PET-MAD, harmonic, on a structure that the potential relaxed and DFT didn't predicts that K2BiPaO6 (Fm-3m) has a lowest optical phonon at Γ (negative if imaginary) by a learned potential of 38 cm⁻¹, a highest phonon at Γ without the LO shift by a learned potential of 718 cm⁻¹, a lowest phonon among the waves that double the cell (negative if imaginary) by a learned potential of 49 cm⁻¹, a most imaginary phonon (negative, or 0 if there is none) by a learned potential of 0 cm⁻¹, a top of the phonon spectrum by a learned potential of 761 cm⁻¹ and a mean phonon frequency by a learned potential of 268 cm⁻¹. DFT-r2SCAN predicts that hexagonal lutetium indium oxide LuInO₃ (P6₃cm, no. 185) has a formation energy of -2.82 eV per atom.